Calculated properties

Calculations on holes in KAg2PS4 (I-42m) with HSE06 + SOC yield a maximum PF/τ at room temperature of 9.9 ×10¹⁰ W/(m K² s), a maximum PF/τ at 600 K of 26 ×10¹⁰ W/(m K² s) and a maximum PF/τ at 900 K of 40 ×10¹⁰ W/(m K² s). Calculations on electrons in Mg3CdTe4 (P-43m) with HSE06 + SOC yield a maximum PF/τ at room temperature of 1.8 ×10¹⁰ W/(m K² s), a maximum PF/τ at 600 K of 6.6 ×10¹⁰ W/(m K² s) and a maximum PF/τ at 900 K of 15 ×10¹⁰ W/(m K² s).